Simulation summary

monoclinic AgMgInS3 (space group Cm) was studied in r2SCAN (remark: doubtful), where its hole effective mass m_h* harmonically averaged over directions equals 1.138 m_0.
monoclinic K3AgAu2Cl6 (space group C2/m) was studied in HLE16 (remark: doubtful), where its hole effective mass m_h* harmonically averaged over directions equals 3.406 m_0.
Within PBEsol+D3(BJ), RbAgZnS2 (space group C2/c) is found to have a hole effective mass m_h* harmonically averaged over directions of 0.381 m_0.
monoclinic Cd2MgZnS2Se2 (space group Pm) was studied in r2SCAN, where its hole effective mass m_h* harmonically averaged over directions equals 0.409 m_0, its ω_max(Γ) of the simulation cell equals 332.5 cm-1 and its E_mix (ref. CdZnSSe and CdMgSSe, both Pm) equals -10.30 meV per atom.
Within r2SCAN, monoclinic Zn2ZrO4 (space group C2/m) is found to have a hole effective mass m_h* harmonically averaged over directions of 1.197 m_0.
Within rVV10, tetragonal Ag2WSe4 (space group I-42m) is found to have a hole effective mass m_h* harmonically averaged over directions of 0.745 m_0, a polycrystalline shear modulus in the Voigt-Reuss-Hill approximation of 13.32 GPa, an E_VRH of 33.89 GPa, an elastic stiffness coefficient c11 of 63.25 GPa and an elastic stiffness coefficient c12 of 13.37 GPa.
monoclinic LiAlTe2O8 (space group C2/m) was studied in r²SCAN+D3(BJ) (remark: doubtful), where its hole effective mass m_h* harmonically averaged over directions equals 1.669 m_0.
CaBePH (space group P3m1) was studied in LDA, where its hole effective mass m_h* harmonically averaged over directions equals 0.321 m_0.